First-principles data

compound & symmetry & case & functional & remark & result \\
\hline
TiNbRu2 & No. 123 & - & GGA-PBEsol & - & lattice parameter a 3.056 Å; length of lattice vector c 6.309 Å; mass per unit volume 9.661 g/cc; mean distance to the closest neighbouring atom 2.651 Å; minimum atomic pair distance r_min 2.625 Å \\
Si7C & No. 146 & As_C defect, site fraction 1/4 & r²SCAN & - & lattice parameter a 8.964 Å; length of lattice vector c 5.662 Å; ⟨dNN⟩ (dopant site, 4-fold coordination) 2.434 Å; ΔV_atom/V_atom 3.493 % \\
RuNiSi2(001) surface & No. 4 & t_film = 13.7 Å & PET-OMat-S (machine-learned potential) & - & surface formation energy 1.79 J m-2 \\
Cu3In2AlO6(100) surface & No. 12 & t_film = 14.1 Å & SCAN & - & E_vac − E_VBM 5.94 eV \\
LaBN2 & No. 2 & neutral V_B defect (site 1 of 3), 24 atoms per supercell & RPBE+D3 & - & net μ_spin per cell 1 μ_B; largest atomic spin magnetic moment 0.217 μ_B \\
Hf3S4Se2 & C2/m & - & rev-vdW-DF2 & doubtful & CBM effective mass 0.52 m0 \\
C16 Zr2Ni & No. 140 & - & GGA-PBEsol & - & average DOS within approximately ±0.4 eV of the Fermi level 1.179 states/eV per atom \\
VSnS4 & No. 12 & - & r²SCAN+rVV10 & - & E_f -0.75 eV atom⁻¹ \\